First-principles data

Rh2VZn (Fm-3m, No. 225) | r2SCAN + spin-orbit coupling | magnetocrystalline anisotropy constant: -0.34 MJ/m³ | magneto-crystalline anisotropy energy E_MCA: -0.22 meV per magnetic atom | spin-only magnetisation: 0.20 T
CsMnMo2O8 (C2/m, No. 12) | r2SCAN + spin-orbit coupling | magnetocrystalline anisotropy constant: 0.65 MJ/m³ | magneto-crystalline anisotropy energy E_MCA: 0.93 meV per magnetic atom